First-principles data

Formula; Symmetry; Case; Theory; Average transverse strain [%]
TiZr2HfO8; I-42m; under uniaxial strain of -0.8% in the [001] direction; PBE; 0.133